Calculated properties

Q: What does r2SCAN give for Ni$_4$GaP [Pmc2$_1$]?
A: The cell volume per atom is 11 Å^3/atom.